At the ωB97X-D3(BJ) level, gaseous Mo(CO)4(CNMe)⁻ (doublet, anion of: tetracarbonyl(methyl isocyanide)molybdenum) shows a highest Hirshfeld spin population on one carbonyl ligand of 0.19 and a Hirshfeld spin population on the methyl isocyanide ligand of 0.27.
At the ωB97X-D3(BJ) level, gaseous W(CO)4(CNMe)⁺ (doublet, cation of: tetracarbonyl(methyl isocyanide)tungsten) shows a highest Hirshfeld spin population on one carbonyl ligand of 0.17 and a Hirshfeld spin population on the methyl isocyanide ligand of 0.06.
According to ωB97X-D3(BJ), gaseous W(CO)5(N2)⁺ (doublet, cation of: pentacarbonyl(dinitrogen)tungsten) has a highest Hirshfeld spin population on one carbonyl ligand of 0.12 and a Hirshfeld spin population on the dinitrogen ligand of 0.06.
According to ωB97X-D3(BJ), gaseous Fe(CO)3(CNMe)⁺ (doublet, cation of: tricarbonyl(methyl isocyanide)iron) (remark: a ground state's spin is unsure) has a highest Hirshfeld spin population on one carbonyl ligand of -0.02 and a Hirshfeld spin population on the methyl isocyanide ligand of -0.01.